{"compound": "CeLi2In", "space_group": "P4/mmm", "method": "r²SCAN", "mean Fermi velocity ⟨vF⟩ [10⁵ m/s]": 2.491}
{"compound": "Zn2AlNS2", "space_group": "Cmc21", "method": "r²SCAN", "orientationally averaged effective hole mass (harmonic average) [mₑ]": 0.593}
{"compound": "Mg2Hf2Ti", "space_group": "I4/mmm, no. 139", "method": "v2-sregTM", "mean density of states in a window of roughly ±0.2 eV centred on EF [states/eV per atom]": 0.729}
{"compound": "C16H4Cl4N4", "space_group": "P-1, no. 2", "method": "r2SCAN+D3(BJ)-ATM", "remark": "doubtful", "orientationally averaged effective hole mass (harmonic average) [mₑ]": 1.310}
{"compound": "Al2SiO", "space_group": "I-42d, no. 122", "method": "PBEsol", "formation energy per atom [eV/atom]": -0.9}
{"compound": "Ag3Al5", "space_group": "Cm, no. 8", "system": "-2% isotropic strain within the (001) plane", "method": "HSE06", "calculated energy gap [eV]": 0.0}
{"compound": "Cd3Zn3SeTe5", "space_group": "P2/m, no. 10", "system": "at a pressure of 6 GPa", "method": "r²SCAN", "cell volume per atom [Å3/atom]": 23}
{"compound": "Mg5Ir6Al", "space_group": "Immm, no. 71", "method": "HISS", "cell volume per atom [Å3/atom]": 14}
{"compound": "ordered In0.8Al0.2P0.8As0.2", "space_group": "R3m, no. 160", "system": "-1% isotropic strain within the (11-20) plane", "method": "PBEsol", "orientationally averaged effective hole mass (harmonic average) [mₑ]": 0.148, "strain energy Es [meV/atom]": 2.082, "average in-plane stress (tensile positive) [GPa]": -1.329}
{"compound": "AuSnBi", "space_group": "R-3m", "method": "r2SCAN+D3(BJ)", "density [g/cm³]": 10.83, "nearest-neighbor distance averaged over all atoms [angstrom]": 2.858, "lattice parameter a [angstrom]": 4.589, "mean bond length between the Au site and its 7 nearest neighbours [angstrom]": 2.903}
{"compound": "CsBaBi", "space_group": "P4/nmm", "system": "at 3 GPa", "method": "HSE06", "cell volume per atom [Å3/atom]": 46}
{"compound": "tetragonal YSi2", "method": "PBEsol", "formation energy per atom [eV/atom]": -0.6}
{"compound": "Zr3Ti3CoSeS", "space_group": "P-6, no. 174", "method": "r²SCAN", "bulk modulus [GPa]": 144}
{"compound": "LuInAl2O6", "space_group": "P4/mmm, no. 123", "method": "r²SCAN", "calculated energy gap [eV]": 0.2}
{"compound": "β-GaSe", "space_group": "P6_3/mmc, no. 194", "system": "-1% axial strain in the [0001] direction", "method": "B3LYP", "strong optical absorption onset E_onset at 10 μm⁻¹ [eV]": 3.824, "optical reflectivity at a wavelength of 589 nm [%]": 22.37, "refractive index n (λ = 589 nm)": 2.795, "absorption index k at 589 nm": 0.004, "refractive index n (λ = 193 nm)": 2.045, "absorption index k at 193 nm": 2.183, "observed": "unstrained GaSe (phase not stated): refractive index 2.75 (single crystal, at 1547 nm)"}
{"compound": "Pb6SSeTe4", "space_group": "Cm, no. 8", "system": "-3% isotropic strain within the (100) plane", "method": "r2SCAN+rVV10", "strain energy Es [meV/atom]": 24.90, "average in-plane stress (tensile positive) [GPa]": -4.549}
{"compound": "ScSiTe3", "space_group": "P-31m, no. 162", "method": "SCAN+rVV10", "conduction-band effective mass [mₑ]": 0.51}
{"compound": "CsBiS2", "space_group": "R3m, no. 160", "method": "PBEsol", "remark": "without LO-TO splitting", "highest optical phonon frequency at Γ [cm^-1]": 248}
{"compound": "Ir3NiSi2", "space_group": "Fmmm, no. 69", "method": "HSE06", "calculated energy gap [eV]": 0.0}
{"compound": "Y3Fe2Au", "space_group": "P4/mmm, no. 123", "method": "PBEsol", "formation energy per atom [eV/atom]": -0.1}
{"compound": "TaSn3SSe7", "space_group": "P3m1", "method": "BEEF-vdW", "cell volume per atom [Å3/atom]": 28}
{"compound": "ZnSnS2", "space_group": "Pmmm, no. 47", "method": "r²SCAN", "cell volume per atom [Å3/atom]": 20}
{"compound": "Kr", "space_group": "Fm-3m", "method": "LDA (VWN)", "calculated lowest direct band-gap energy E_dir [eV]": 6.798, "observed": "Kr (solid, Fm-3m): band gap 11.6 eV (single crystal)"}
{"compound": "VCr2", "space_group": "P2_1/m, no. 11", "method": "r²SCAN", "mean bond length between the Cr site and its 14 nearest neighbours [angstrom]": 2.638}
{"compound": "Sc3S2", "space_group": "R-3m, no. 166", "system": "-4.5% isotropic strain within the (10-10) plane", "method": "r²SCAN", "remark": "doubtful: the average over energy may be far from the value at the Fermi level itself, and can even change the other way", "mean density of states in a window of roughly ±0.2 eV centred on EF [states/eV per atom]": 0.832}
{"compound": "TaWMoN3", "space_group": "R3, no. 146", "method": "PBEsol", "formation energy per atom [eV/atom]": -0.8}
{"compound": "MnGe", "space_group": "Pm-3m, no. 221", "system": "at the lattice parameters of MnSi", "method": "r²SCAN", "magnetization M [μB per atom]": 0.4, "observed": "unstrained MnGe (B20, P213): saturation moment per atom 0.95 μB (in a saturating field, 5 K, approximate; field-induced technical saturation above about 13 T, helimagnet, magnetization curves)"}
{"compound": "Mo2Co3Pt2Ni", "space_group": "I-4m2, no. 119", "method": "PET-OMat-S (machine-learned potential)", "wavenumber of the lowest-lying optical phonon at the Brillouin zone centre (negative if imaginary) [cm^-1]": 93.35}
{"compound": "BaAgBi", "space_group": "P6_3/mmc, no. 194", "system": "+3% isotropic strain within the (11-20) plane", "method": "LDA", "calculated energy gap [eV]": 0.0}
{"compound": "Ge9C", "space_group": "I-4, no. 82", "method": "OFR2", "cell volume per atom [Å3/atom]": 20}
{"compound": "VMoNbS6", "space_group": "Cm", "method": "PBEsol+DMFT", "highest long-lived on-site d-electron moment in the paramagnetic (PM) phase [μ_B]": 0.319, "largest unscreened (instantaneous) d-shell local moment [μ_B]": 1.786, "ratio of the quasiparticle effective mass to the band mass": 1.201}
{"compound": "PuCo2", "space_group": "Fd-3m, no. 227", "method": "PET-OMat-S (machine-learned potential)", "wavenumber of the lowest-lying optical phonon at the Brillouin zone centre (negative if imaginary) [cm^-1]": 74.98}